First-principles data

RPBE + a Boltzmann size-effect model gives alpha-WB (space group I41/amd) (averaged over orientations, single crystal with fully diffuse surfaces) (remark: not checked against measurements; its bulk resistivity comes from a calculation that missed its lab check) a ρ(295 K) of a square wire, w = h = 5 nm of 39.2 μΩ-cm, a ρ(295 K) of a square wire, w = h = 10 nm of 28.0 μΩ-cm, a ρ(295 K) of a square wire, w = h = 20 nm of 22.4 μΩ-cm and a ρ(295 K) of a square wire, w = h = 50 nm of 19.3 μΩ-cm. RPBE + a Boltzmann size-effect model predicts that CaAg2 (space group Imma) (averaged over orientations, single crystal with fully diffuse surfaces) (remark: not checked against measurements; its bulk resistivity comes from a calculation that missed its lab check) has a ρ(295 K) of a square wire, w = h = 5 nm of 41.5 μΩ-cm, a ρ(295 K) of a square wire, w = h = 10 nm of 25.0 μΩ-cm, a ρ(295 K) of a square wire, w = h = 20 nm of 16.6 μΩ-cm and a ρ(295 K) of a square wire, w = h = 50 nm of 11.5 μΩ-cm. r2SCAN + a Boltzmann size-effect model predicts that CaNiIn4 (space group Cmcm) ((110) single crystal, transport along [001], fully diffuse surface scattering (p = 0)) (remark: not checked against measurements; its bulk resistivity comes from a calculation that missed its lab check) has a ρ(295 K) of a square wire, w = h = 5 nm of 48.0 μΩ-cm, a ρ(295 K) of a square wire, w = h = 10 nm of 32.0 μΩ-cm and a ρ(295 K) of a square wire, w = h = 20 nm of 23.4 μΩ-cm. r2SCAN + a Boltzmann size-effect model gives LiIr3 (space group Imm2) ((101) single crystal, transport along [11-1], fully diffuse surface scattering (p = 0)) (remark: not checked against measurements; its bulk resistivity comes from a calculation that missed its lab check) a ρ(295 K) of a square wire, w = h = 5 nm of 42.4 μΩ-cm, a ρ(295 K) of a square wire, w = h = 10 nm of 31.2 μΩ-cm and a ρ(295 K) of a square wire, w = h = 20 nm of 25.7 μΩ-cm. RPBE + a Boltzmann size-effect model gives MoPt2-type WPt2 (monocrystalline, zero surface specularity, mean over crystallographic orientations) (remark: not checked against measurements; its bulk resistivity comes from a calculation that missed its lab check) a ρ(295 K) of a square wire, w = h = 5 nm of 50.7 μΩ-cm, a ρ(295 K) of a square wire, w = h = 10 nm of 37.1 μΩ-cm, a ρ(295 K) of a square wire, w = h = 20 nm of 30.3 μΩ-cm and a ρ(295 K) of a square wire, w = h = 50 nm of 26.3 μΩ-cm.